DFT results

Task: estimate the r2SCAN meta-GGA result for Y₄PdGa₁₂ (Im3̄m, #229).
Answer: density of electronic states at εF 0.19 per eV per atom